Simulation summary

| formula | case | theory | remark | ΔE_seg for the lowest-energy segregation site, bulk MoSi₂ substitutional reference (negative = attractive) [eV] |
|---|---|---|---|---|
| P on the Si site at the (114)[11̄0] symmetric tilt grain boundary in C11b MoSi₂ | solute coverage of one atom per 0.81 nm² | DFT-PBEsol | not checked against measurements | -0.38 |